Formula	Case	Functional	Remark	Transition-state energy relative to the adsorbed state [eV]	Saddle-point energy relative to the isolated reactants [eV]
amorphous HfO2 with 6.7 F per nm²	reaction Ru(dmbd)(CO)3 → Ru(dmbd)(CO)2* + CO (Ru(dmbd)(CO)3 = tricarbonyl(2,3-dimethylbutadiene)ruthenium), 1.19 nm² cell	rev-vdW-DF2//r²SCAN+rVV10	r2SCAN+rVV10 missed its lab check on barriers; one patch of a glass that a learned potential made; the slab has a lower form	1.32	0.41